## transition-state structure for P diffusing into ScSi(010) (Sc termination), axes c < a < b, 1.7 P atoms/nm², between its most stable site on the surface and that 2.15 to 4.3 Å deep
rev-vdW-DF2 results
remark: run without spin, though it may be magnetic; the saddle leads to a state with a displaced host atom
signed vertical distance of P above the clean slab's top atoms: -3.12 Å
P–Si NN distance: 2.20 Å
P–Sc NN distance: 2.39 Å
partial charge on P from Bader analysis: -1.59 e